DFT results

Compound & System & Functional & Remark & Acceptor level (0/-) above E_v [eV] & Acceptor level (0/-) below E_c [eV] \\
\hline
aluminum nitride (AlN) & Si_N center & r2SCAN with HSE06 band edges + a polaron self-interaction correction & may be too deep; the host's gap may be too narrow; this method missed its lab check & 3.06 & 2.54 \\